First-principles data

| Formula | Space group | Theory | Result |
|---|---|---|---|
| Ag2Cl2F | Cc | r²SCAN | resistivity–mean free path product along the worst axis 70.8 ×10⁻¹⁶ Ω m²; transport spin polarization Pt -24 % |
| BaAg2Au | R3m | r²SCAN | resistivity–mean free path product along the worst axis 47.9 ×10⁻¹⁶ Ω m² |
| Mg4Pt2AgAu | R-3m | r²SCAN | resistivity–mean free path product along the worst axis 10.9 ×10⁻¹⁶ Ω m² |
| TiV5Mo4 | P4/mmm | r²SCAN | resistivity–mean free path product along the worst axis 16.7 ×10⁻¹⁶ Ω m²; transport spin polarization Pt 13 % |
| Ti3NbAl3 | P6_3/m | r²SCAN | resistivity–mean free path product along the worst axis 35.0 ×10⁻¹⁶ Ω m² |
| BaYSi2 | Cmcm | r²SCAN | resistivity–mean free path product along the worst axis 132 ×10⁻¹⁶ Ω m² |
| Pd3Ge4 | R-3m | r²SCAN | resistivity–mean free path product along the worst axis 16.5 ×10⁻¹⁶ Ω m² |
| LaCo2Si4 | Pnma | r²SCAN | resistivity–mean free path product along the worst axis 103 ×10⁻¹⁶ Ω m² |
| Pt7Al2Sn | I4/mmm | r²SCAN | resistivity–mean free path product along the worst axis 25.5 ×10⁻¹⁶ Ω m² |
| Ba2AuSn | P2_1/m | r²SCAN | resistivity–mean free path product along the worst axis 74.6 ×10⁻¹⁶ Ω m² |
| Mg3Ag4In2 | P-3m1 | r²SCAN | resistivity–mean free path product along the worst axis 18.1 ×10⁻¹⁶ Ω m² |
| La2Ru | P4_2/mnm | r²SCAN | resistivity–mean free path product along the worst axis 53.7 ×10⁻¹⁶ Ω m² |